Calculated properties

Within r2SCAN+rVV10, Zr–Ti–Al–O glass (19.3 at.% Zr, 7.9 at.% Ti, 7.3 at.% Al and 65.5 at.% O) (remark: a learned potential made the glass) is found to have an optical relative permittivity ε_opt of 4.50 and a static dielectric constant of 23.5. amorphous Al73Hf27 oxynitride with 17% N was studied in r2SCAN+rVV10 (remark: a learned potential made the glass), where its optical relative permittivity ε_opt equals 3.61 and its static dielectric constant equals 12.7. Within r2SCAN+rVV10, GeS glass (atomic ratio Ge:S = 47:53) (remark: a learned potential made the glass) is found to have an optical relative permittivity ε_opt of 8.38 and a static dielectric constant of 18.7. GeSbSe glass (atomic ratio Ge:Sb:Se = 15:35:50) was studied in r2SCAN+rVV10 (remark: a learned potential made the glass), where its optical relative permittivity ε_opt equals 12.6 and its static dielectric constant equals 30.5. Within r2SCAN+rVV10, Ge–Nb–Bi–O glass (24.5 at.% Ge, 5.9 at.% Nb, 2.3 at.% Bi and 67.3 at.% O) (remark: a learned potential made the glass; the cells have voids) is found to have an optical relative permittivity ε_opt of 3.02 and a static dielectric constant of 7.90. Si–Al–Sr–B–O glass (21.2 at.% Si, 8.8 at.% Al, 4 at.% Sr, 2.6 at.% B and 63.4 at.% O) was studied in r2SCAN+rVV10 (remark: a learned potential made the glass), where its optical relative permittivity ε_opt equals 2.34 and its static dielectric constant equals 5.99. SnGeSe glass (atomic ratio Sn:Ge:Se = 5:26:69) was studied in r2SCAN+rVV10 (remark: a learned potential made the glass), where its optical relative permittivity ε_opt equals 6.66 and its static dielectric constant equals 9.98. amorphous Si56Ge25Zn12Ti7 oxide was studied in r2SCAN+rVV10 (remark: a learned potential made the glass), where its optical relative permittivity ε_opt equals 2.44 and its static dielectric constant equals 5.60.